DFT results

Calculations on Mn3Fe3Co2 [P21/m] (2 + 2 superlattice) with HSE12 (remark: doubtful: the average over energy may be far from the value at the Fermi level itself, and can even change the other way) yield an average DOS within approximately ±0.4 eV of the Fermi level of 0.487 states/eV per atom.
Calculations on CaCdSi2O6 [P4/mmm] (1 + 1 superlattice) with MACE-MPA-0 (machine-learned potential) yield a Voigt–Reuss–Hill shear modulus of 140.3 GPa, an E_VRH of 348.6 GPa, a Poisson's ratio (Voigt–Reuss–Hill average) of 0.242, a speed of sound (longitudinal, polycrystalline) of 8.757 km/s, an aggregate shear-wave velocity V_S of 5.107 km/s and a Debye temperature from elastic wave velocities of 799.0 K.